DFT results

monoclinic Np2Tl3KTe6 (C2/m, no. 12) was studied in r²SCAN+rVV10, where its nearest neighbours (Np–Te) equals 3.09 Å, its nearest neighbours (Tl–Te) equals 3.14 Å and its nearest neighbours (K–Te) equals 3.46 Å.